We ran PET-OMat-S (machine-learned potential) on tetra-auricupride (AuCu) (under biaxial strain of -1% in the (001) plane) (remark: without LO-TO splitting) and found that its top zone-centre optical mode is 189 cm-1.